Calculated properties

Formula, Space group, Functional, Result
alpha-GaN, -, r2SCAN, spontaneous polarisation 134 μC/cm²; switching barrier upper bound 249 meV/atom; polar well depth upper bound 249 meV/atom; ideal switching field upper bound 42.9 MV/cm; non-polar reference's energy above the crystal 249 meV/atom
GaMg2SbO6, "R3, no. 146", r2SCAN, spontaneous polarisation 74.8 μC/cm²; switching barrier upper bound 92.8 meV/atom; polar well depth upper bound 49.7 meV/atom; ideal switching field upper bound 67.5 MV/cm; non-polar reference's energy above the crystal 49.7 meV/atom
La2SrF8, "Cm, no. 8", r2SCAN, spontaneous polarisation 15.0 μC/cm²; switching barrier upper bound 8.7 meV/atom; polar well depth upper bound 8.7 meV/atom; ideal switching field upper bound 9.4 MV/cm; non-polar reference's energy above the crystal 8.7 meV/atom
TlBO2, "P41, no. 76", r2SCAN, spontaneous polarisation 9.3 μC/cm²; switching barrier upper bound 10.7 meV/atom; polar well depth upper bound 10.7 meV/atom; ideal switching field upper bound 17.8 MV/cm; non-polar reference's energy above the crystal 10.7 meV/atom
Ta3Bi7O18, "P1, no. 1", r2SCAN, spontaneous polarisation 9.7 μC/cm²; switching barrier upper bound 1.9 meV/atom; polar well depth upper bound 1.2 meV/atom; ideal switching field upper bound 7.2 MV/cm; non-polar reference's energy above the crystal 1.2 meV/atom
ScBiS3, "R3c, no. 161", r2SCAN, spontaneous polarisation 64.9 μC/cm²; switching barrier upper bound 147 meV/atom; polar well depth upper bound 147 meV/atom; ideal switching field upper bound 26.5 MV/cm; non-polar reference's energy above the crystal 147 meV/atom
CaO2, Pna21, r2SCAN, spontaneous polarisation 2.4 μC/cm²; switching barrier upper bound 36.2 meV/atom; polar well depth upper bound 36.2 meV/atom; ideal switching field upper bound 305 MV/cm; non-polar reference's energy above the crystal 36.2 meV/atom
YWN3, Ama2, r2SCAN, spontaneous polarisation 7.5 μC/cm²; switching barrier upper bound 20.0 meV/atom; polar well depth upper bound 8.5 meV/atom; ideal switching field upper bound 100 MV/cm; non-polar reference's energy above the crystal 8.5 meV/atom
BaAg2SeS, I4cm, r2SCAN+rVV10, spontaneous polarisation 29.4 μC/cm²; switching barrier upper bound 45.3 meV/atom; polar well depth upper bound 45.3 meV/atom; ideal switching field upper bound 15.6 MV/cm; non-polar reference's energy above the crystal 45.3 meV/atom
Ga2BaO4, "Cmc21, no. 36", r2SCAN, spontaneous polarisation 82.3 μC/cm²; switching barrier upper bound 144 meV/atom; polar well depth upper bound 144 meV/atom; ideal switching field upper bound 43.7 MV/cm; non-polar reference's energy above the crystal 144 meV/atom
gamma-In2Se3, P61, r2SCAN+rVV10, spontaneous polarisation 20.4 μC/cm²; switching barrier upper bound 10.7 meV/atom; polar well depth upper bound 10.7 meV/atom; ideal switching field upper bound 4.6 MV/cm; non-polar reference's energy above the crystal 10.7 meV/atom
TlSbSe2, P21/m, r2SCAN+rVV10, spontaneous polarisation 0.0 μC/cm²